DFT results

At the HSE level, La on Zr's site in monoclinic ZrO2 (P21/c) (charge +1, spin 1, about C1 symmetry, nucleus: Zr with 7 O at 2.05 to 2.21 Å, 2.05 Å from the atom with the most spin) (remark: a lower, rearranged state exists; the isotropic part is numerically unsure by about 3 MHz; the isotropic part lacks core polarization) shows an isotropic component of the ⁹¹Zr hyperfine tensor of 6.89 MHz.